Calculations on rhombohedral ordered Y2Hf0.5Zr1.5O7 [R-3m, no. 166] ((0001) plane strained biaxially by -1.5%) with PBE0@PBE yield a calculated band gap of 5.36 eV.

Calculations on Zr2FeRh [Cmmm] with PBEsol+DMFT yield a calculated band gap of 0.00 eV.